First-principles data

According to rev-vdW-DF2, the band of the bend of OH bonded to Si (mixed with the motion of the slab's own bonds; Si-O stretch of OH bonded to Si; the lower in wavenumber of 2 such; 2 modes per cell) at the reacting site before the step O-HfCl3* + MeNH2 → O-HfCl2(NHMe)* + HCl (earlier: HfCl4 binds at O-H and loses Cl as HCl) on α-cristobalite SiO2(101) with 4.9 single silanols per nm² (1.6 nm² cell) (remark: not checked against measurements; less sure, as it couples to atoms that were held) has an IR band intensity per simulation cell (electric field along the surface normal) of 100 km/mol.